transition-state theory on r2SCAN+rVV10 predicts that dichlorodimethylsilane adsorbed on clean ruthenium (0001) surface (1.01 nm² supercell, gas pressure 10 Pa) has a log10(θ) at adsorption-desorption equilibrium for the intact molecule, 250 °C, reactions ignored of -4.2.
optB88-vdW//rev-vdW-DF2 gives the reaction N2* → 2 N* on Al-terminated γ-TiAl(110) (remark: the same calculation in rev-vdW-DF2 missed its lab check) an intrinsic activation energy of the surface step, from the adsorbed reactant of 0.27 eV and an E_TS − E(gas-phase reactant) of -1.01 eV.
binary-encounter-Bethe (BEB) theory on Hartree-Fock orbitals with an ωB97M-V threshold predicts that gaseous SCl (name: sulfur monochloride) has a peak electron-impact TICS of 6.55 Å².
r2SCAN+rVV10 predicts that the polar Pca2₁ phase of HfO₂ with 12.5 cat.% Gd and compensating vacancies on 3.12% of O sites ((001) film, biaxial strain ε = +2%, one quasi-random cation arrangement in a Hf₂₈Gd₄O₆₂ cell) has a unit-cell volume per cation site of 35.03 Å3, an average polar distortion amplitude per anion, measured from the fluorite positions of 0.232 Å and an in-plane film stress, averaged over the two in-plane directions (tensile > 0) of 7.4 GPa.
r2SCAN predicts that Mn at the Σ11 STGB (boundary plane (113), tilt axis [11̄0]) in fcc Ir (areal solute density 1.17 atoms/nm²) (remark: this method missed its lab check) has a strongest-binding-site segregation energy, relative to the most stable site in bulk Ir (negative if bound) of -0.11 eV.
PBE0-D3(BJ)/SMD//B3LYP-D4 gives the reaction of SiHF₂-H with F⁻ in water that breaks the Si–H bond (associative attack at 1 molar etchant, with 3 more water molecules included explicitly) (remark: this method missed its lab check; no saddle was found, so a constrained structure stands in for it) a Gibbs free energy of the first transition state (Si-F bond formation) relative to the separated reactants at 25 °C of 30.5 kJ/mol.
LAK ΔSCF on r2SCAN geometries predicts that an O atom (neighbours Ga at 1.82 Å (which has 4 O), Zn at 2.00 Å (4 O), Zn at 2.09 Å (5 O), Ga at 2.14 Å (5 O); 3.15 Å from the defect) at an O vacancy holding two H (charge 0; as two H on metals; the missing O was bonded to 2 Ga and 1 Zn; nearest metals Ga at 1.8 Å, Zn at 2.0 Å, Zn at 2.5 Å, Zn at 2.6 Å and Zn at 3.5 Å) in Ga-Zn-O in the amorphous phase (Ga:Zn at. ratio 1:2) (remark: not checked against measurements; a learned potential made the glass; includes a lasting rearrangement of the glass) has an O 1s XPS binding energy shift vs. the mean over O atoms in the defect-free film of 0.09 eV.
PBEsol predicts that the polar Pca2₁ phase of ZrO₂ with 6.25 cat.% Gd and compensating vacancies on 1.56% of O sites (coherently strained (111) film, -1% biaxial, disorder represented by one Zr₃₀Gd₂O₆₃ quasirandom cell, single ferroelectric domain, 1-axis long, 3-axis parallel to the fluorite-referenced polarization) (remark: not checked against measurements; functionals disagree widely) has a piezoelectric modulus d33,f of a laterally clamped film along the surface normal of -1.83 pm/V.